Computed values

- ordered Ca3Mg0.5Zn0.5 (space group I4/mmm): r²SCAN elastic modulus c11 38.1 GPa, elastic modulus c12 10.2 GPa, elastic modulus c13 17.4 GPa, elastic modulus c33 30.8 GPa, elastic modulus c44 19.7 GPa, elastic modulus c66 15.6 GPa
- HgSe (space group Pnma): r2SCAN+rVV10 elastic modulus c44 10.1 GPa, elastic modulus c55 12.5 GPa, elastic modulus c66 2.2 GPa
- YCo2RhB2 (space group Cmmm): r²SCAN elastic modulus c44 130 GPa, elastic modulus c55 138 GPa, elastic modulus c66 140 GPa
- CaPdAu3 (space group Cmcm): r²SCAN (remark: elastically unstable) elastic modulus c11 170 GPa, elastic modulus c12 90.7 GPa, elastic modulus c13 53.6 GPa, elastic modulus c22 170 GPa, elastic modulus c23 79.5 GPa, elastic modulus c33 129 GPa